Computed values

(C2HN3Cl2)(Cl2) in P-1 (element: N) was studied in r2SCAN, initial state alone, where its mean initial-state estimate of the N 1s binding energy equals 396.36 eV and its range of the initial-state estimates of N 1s over the sites equals 1.58 eV.